First-principles data

Within r2SCAN+D3(BJ), a neutral Al vacancy (next to 2 Cl and 4 Se) in Al2Se2ClBr in Pmm2 (under -1.2% of biaxial strain in the (001) plane (on the ordered crystal's own axes), 24-atom cell, from the pure elements) (remark: doubtful: it includes the strain energy of another functional's geometry) is found to have a formation energy of 3.8 eV.